gallium nitride, Au<sub>Ga</sub>, charge -1, spin 1/2, about C3v symmetry, nucleus: Ga with 4 N at 1.95 to 1.96 Å, 5.15 Å from the atom with the most spin | PBEsol on HSE06 geometries (remark: the isotropic part lacks core polarization) | isotropic ⁶⁹Ga hyperfine coupling a: 28.1 MHz | axial ⁶⁹Ga hyperfine coupling b (A∥ = a + 2b): 1.83 MHz
β-gallium oxide (C2/m), Be<sub>Ga</sub>, charge 0, spin 1/2, on the Ga site with 4 O at a mean 1.84 Å, about Cs symmetry, nucleus: Ga with 4 O at 1.83 to 1.87 Å, 3.36 Å from the atom with the most spin, mean of 2 alike | PBEsol on HSE06 geometries (remark: the isotropic part lacks core polarization) | isotropic ⁶⁹Ga hyperfine coupling a: -10.0 MHz | axial ⁶⁹Ga hyperfine coupling b (A∥ = a + 2b): 0.28 MHz